DFT results

* AlBO3 (space group C2/m): r²SCAN formation energy -2.88 eV/atom
* RbCr2F6 (space group C2/c): r2SCAN+U largest altermagnetic splitting 0.13 eV, mean altermagnetic splitting 0.046 eV, lead of the best altermagnetic order over the best other 0.1 meV per magnetic atom
* Rb2AuBr (space group P4/mmm): r²SCAN volume 35.0 Å³/atom
* YScIr4B4 (space group F222): r²SCAN volume 14.2 Å³/atom
* LiCr2B3 (space group P63/mmc): r²SCAN formation energy 0.06 eV/atom
* LiMn2FeO4 (space group I-42m): r2SCAN+U density 4.04 g/cm³, energy above competing phases 13 meV/atom
* Ni4AlSi (space group P-6m2): r²SCAN volume 10.9 Å³/atom
* RbAlGe3O8 (space group P-1): r2SCAN+rVV10 volume 12.6 Å³/atom
* LiDyS2 (space group R-3m): r²SCAN formation energy -2.13 eV/atom
* CeNi3Cd2 (space group R3m): r²SCAN volume 16.4 Å³/atom
* Tm4AuN3 (space group Cmcm): r²SCAN formation energy -1.77 eV/atom
* high-temperature hexagonal barium aluminate: the RPA on formation and cohesion (on PBEsol's orbitals) formation energy by the RPA -3.32 eV per atom, cohesive energy by the RPA 5.86 eV per atom [measured: BaAl2O4 (hexagonal, P63): formation enthalpy -2324.2 kJ/mol (298 K)]